Crystal	Symmetry	System	Theory	Remark	Result	lab value
Se4TaTe4W3	P3m1, No. 156	point defect V(Se)^0 (site 3 of 4), 36-atom cell, from the pure elements	optB88-vdW	doubtful: it includes the strain energy of another functional's geometry	formation energy E_f 3.2 eV	-
CoCu	P-6m2	(11-20) surface, 6.1 Å film	DFT-PBEsol	-	total magnetic moment per atom 0.9 μB per atom	-
orthorhombic tridymite (O2Si)	C222_1, No. 20	(1 1 0) surface, 4.4 Å film	SCAN	-	electron affinity (EA) 2.7 eV	O2Si (amorphous): electron affinity 0.9 eV (298 K)
CuAgBr2	P-4m2	-	r²SCAN+D4	doubtful: the cell and its end members may not have kept one structure	alloy formation enthalpy from the F-43m parent compounds AgBr and CuBr 4.713 meV atom⁻¹	-
C5Si3Ti2	Cm, No. 8	point defect N(C) (site 1 of 5), 1 in 15	DFT-PBE	doubtful: it includes the strain energy of another functional's geometry	ΔE_sub -1.9 eV	-
YScInN3 (yttrium scandium indium nitride)	Amm2, No. 38	-	PET-MAD-S 1.6 (machine-learned potential)	-	bulk modulus B0 144 GPa	-
MgNiO2 (magnesium nickel oxide)	R-3m, No. 166	(11-20) surface, 7.4 Å film	DFT-PBE	doubtful: it includes the strain energy of another functional's geometry	specific surface energy 2.1 J/m^2	-
InScGa2O6 (indium scandium gallium oxide)	R3, No. 146	-	DFT-PBEsol	-	Voigt–Reuss–Hill shear modulus 79.03 GPa; isotropic Young's modulus in the Voigt–Reuss–Hill (VRH) scheme 208.9 GPa; elastic stiffness coefficient c11 328.9 GPa; elastic stiffness coefficient c12 164.4 GPa; elastic stiffness coefficient c13 124.4 GPa; elastic stiffness coefficient c33 284.9 GPa	-
intermetallic LaCu2Sn2	P4/nmm, No. 129	(1 0 0) surface, 9.0 Å film	DFT-r2SCAN	doubtful: it includes the strain energy of another functional's geometry	specific surface energy 1.0 J/m^2	-
CaSeO4	I41/a	(001) surface, 8.7 Å film	HSE06@PBE	-	electron affinity (EA) 3.4 eV	-
Ba2O9SnSrZr2	Cmmm, No. 65	point defect Cl(O) (site 2 of 4), 1 in 18	SevenNet-0 (machine-learned potential)	-	ΔE_sub 2.9 eV	-
alpha-MoSi2	I4/mmm, No. 139	point defect C(i)^0, 27-atom cell	DFT-PBEsol	-	maximum change in position of a host atom 0.257 Å	-
SnPtS2Se2	Pm	-	PBE+D3(BJ)	-	formation energy from the elements -0.4 eV per atom	-
CaCd2P2 (calcium cadmium phosphide)	P-3m1, No. 164	-	PBE+D3	doubtful: it includes the strain energy of another functional's geometry	formation energy from the elements -0.6 eV per atom	-
MgCd2Te3 (magnesium cadmium telluride)	Imm2, No. 44	(0 1 0) surface, 6.9 Å film	HSE06@PBE	-	computed bandgap energy 2.5 eV	-
ScInNb2O8 (scandium indium niobium oxide)	P2, No. 3	point defect F(i)^0, 24-atom cell	DFT-PBEsol	-	maximum change in position of a host atom 1.044 Å	-
TaNbCN	R3m	neutral N interstitial, 28-atom cell	DFT-PBEsol	-	maximum change in position of a host atom 0.238 Å	-
trigonal Te	P3121	Se substituting for Te, 1 in 27	rev-vdW-DF2	-	ΔE_sub 0.0 eV	-
MoCrC2 (molybdenum chromium carbide)	P-3m1, No. 164	(10-10) surface, 4.9 Å film	DFT-PBEsol	doubtful	specific surface energy 2.5 J/m^2	-
Al3Si	P63/mmc	-	DFT-PBE	-	calculated density 2.814 g cm⁻³; average nearest-neighbor distance 2.796 Å; length of lattice vector a 5.629 Å; cell parameter along the c axis 4.689 Å; average distance from Si to its 12 nearest neighbors 2.829 Å	-
Ga2CO	R3m	-	SevenNet-l3i5 (machine-learned potential)	-	minimum optical phonon frequency ω_min at the Γ point (imaginary modes negative) 109.2 cm^-1	-
Hf2VSe6 (hafnium vanadium selenide)	C2/m, No. 12	-	PBE+D3(BJ)	-	length of lattice vector a 13.52 Å; lattice parameter b 3.598 Å; cell parameter along the c axis 8.627 Å; calculated density 7.276 g cm⁻³; average nearest-neighbor distance 2.583 Å; angle β between the conventional lattice vectors a and c 106.5 degrees	-
Al3As2In3Sb4	P3m1, No. 156	-	DFT-PBEsol	-	computed E_LUMO − E_HOMO 0.000 eV	-
IrCoNiSi6 (iridium cobalt nickel silicide)	I4mm, No. 107	(1 0 0) surface, 7.7 Å film	revPBE	-	E_vac − EF 4.6 eV	-
ZrTiH2	Pm	-	revPBE	doubtful: it includes the strain energy of another functional's geometry	formation energy from the elements -0.3 eV per atom	-
monoclinic CoGe	-	(1 0 0) surface, 5.7 Å film	MS2	-	average DOS within approximately ±0.2 eV of the Fermi level 0.712 states/eV per atom	-
intermetallic TaW2Mo2	I4/mmm, No. 139	(1 1 0) surface, 9.0 Å film	DFT-PBE	-	average DOS within approximately ±0.2 eV of the Fermi level 0.751 states/eV per atom	-
NbS2 (niobium sulfide)	-	point defect Te(S) in a sheet, 1 in 24	DFT-PBEsol	doubtful	E_vac − EF 5.2 eV	-
Ta2Mo	Fmmm	-	DFT-r2SCAN	-	average DOS within approximately ±0.4 eV of the Fermi level 0.849 states/eV per atom	-
YFe2Si2	I4/mmm	(100) surface, 7.8 Å film	revPBE	doubtful: it includes the strain energy of another functional's geometry	specific surface energy 2.2 J/m^2	-
baddeleyite-type HfO2	-	(0 1 0) surface, 5.2 Å film	DFT-PBEsol	-	electron affinity (EA) 1.9 eV	HfO2 (phase not stated): electron affinity 2.5 eV
Ge3Si	Imm2	(010) surface, 19.6 Å film, hydrogen-capped	r²SCAN+D3(BJ)	-	electron affinity (EA) 3.7 eV	-